| compound | space group | system | method | remark | result |
|---|---|---|---|---|---|
| polar orthorhombic (Pca21) HfO2 with Sr on 6.25% of the cation sites and compensating vacancies on 3.12% of the O sites | - | clamped to the polar phase's (001) plane at +2% biaxial strain, in its own lowest orientation, one quasi-random Hf30Sr2O62 cell | r²SCAN | not checked against measurements | shortest edge of the pseudocubic cell 4.994 Å; middle edge of the pseudocubic cell 5.136 Å; longest edge of the pseudocubic cell 5.379 Å |
| HfO$_{2}$ (hafnium(IV) oxide) | Pca2$_{1}$, #29 | complex of Si incorporated on the Hf sublattice and Ti incorporated on the Hf sublattice, charge -3, spin 3/2, about C1 symmetry, nucleus: O with 1 Si at 1.70 Å and 2 Hf at 2.09 to 2.23 Å, 3.18 Å from the atom with the most spin | DD-PBE0 on HSE06 geometries | a state with opposed spins is lower; the ground state is unsure; the electron may be partly the host's own | isotropic ¹⁷O hyperfine coupling a -15.2 MHz; axial ¹⁷O hyperfine coupling b (A∥ = a + 2b) -2.13 MHz; net spin on the atom (in its Voronoi cell) 0.046 electrons |
| Al3Sc | Pm-3m | L12 structure, in shear on (110) along [001], other stresses relaxed | r²SCAN | past the first instability in r2SCAN | true shear stress (at 24.5% shear strain) 15.1 GPa; true shear stress (at 28% shear strain) 16.3 GPa; true shear stress (at 31.5% shear strain) 17.0 GPa; true shear stress (at 35% shear strain) 17.2 GPa; true shear stress (at 38.5% shear strain) 16.8 GPa |
| α-Al2O3 | R-3c | interstitial Rh, charge 0, spin 1/2, about C1 symmetry, nucleus: Al with 5 O at 1.78 to 2.20 Å and 1 Rh at 2.16 Å, 2.16 Å from the atom with the most spin | r2SCAN on HSE06 geometries | the isotropic part lacks core polarization | isotropic ²⁷Al hyperfine coupling a -79.8 MHz; axial ²⁷Al hyperfine coupling b (A∥ = a + 2b) -1.71 MHz |